Calculated properties

| Formula | Space group | System | Theory | Remark | Result |
|---|---|---|---|---|---|
| PtPdTe3Se | P3m1, trigonal | - | HSE06+D3(BJ) | - | N(E) within ~0.2 eV of EF 0.382 states/eV per atom |
| Mn2IrAl(110) surface | F-43m, cubic | d_slab = 8.3 Å | GGA-PBEsol | doubtful | N(E) within ~0.2 eV of EF 0.890 states/eV per atom; spin polarization near the Fermi level 22.71 %; maximum site-projected spin moment 3.394 Bohr magnetons |
| Hf2TiSe4Te2 | C2/m | - | rVV10 | - | N(E) within ~0.2 eV of EF 0.297 states/eV per atom; G_Hill 19.20 GPa; VRH Young's modulus 47.79 GPa; ν_VRH 0.244 |
| MgYAl(10-10) surface | P-62m, hexagonal | d_slab = 19.0 Å | r2SCAN+SOC | - | N(E) within ~0.2 eV of EF 0.545 states/eV per atom |
| SrCu2As2 | P4/nmm | (100) surface, 6.4 Å film | optPBE-vdW | - | N(E) within ~0.2 eV of EF 0.457 states/eV per atom |
| CoCu2Al4 | C2/m | (001) surface, 8.0 Å film | r2SCAN+rVV10 | - | N(E) within ~0.2 eV of EF 0.458 states/eV per atom |
| CuAlGe | F-43m, cubic | - | GGA-PBEsol | - | N(E) within ~0.2 eV of EF 0.260 states/eV per atom; average vF 9.815 10⁵ m/s; G_Hill 36.32 GPa; VRH Young's modulus 97.12 GPa; elastic stiffness coefficient c11 131.9 GPa; elastic stiffness coefficient c12 83.19 GPa |
| MgZrCo2(110) surface | Fm-3m, cubic | d_slab = 6.5 Å | r²SCAN | - | N(E) within ~0.2 eV of EF 0.882 states/eV per atom |